DFT results

| crystal | symmetry | case | method | remark | direction-averaged κ$_L$ (20 nm grains, 300 K, HSE06 phonon BTE, one element's mass modified) [W/(m K)] |
|---|---|---|---|---|---|
| β-PtO2 | Pnnm | temperature: 300, grain: 20, mass of: O, mass: 64.0 | Boltzmann equation in the hybrid HSE06, with O's mass set to 64 | - | 9.37 |
| thorium oxytelluride | P4/nmm | temperature: 300, grain: 20, mass of: Te, mass: 32.0 | Boltzmann equation in the hybrid HSE06+D3, with Te's mass set to 32 | relaxed again to a c axis 17% shorter than its try's | 2.98 |
| pyrochlore Y2Ge2O7 | Fd-3m | temperature: 300, grain: 20, mass of: O, mass: 69.5 | Boltzmann equation in the hybrid HSE06, with O's mass set to 69.5 | - | 3.31 |
| Ca$_2$Hf$_7$O$_{16}$ | R$\bar{3}$ | temperature: 300, grain: 20, mass of: Ca, mass: 87.6 | Boltzmann equation in the hybrid HSE06, with Ca's mass set to 87.6 | - | 2.05 |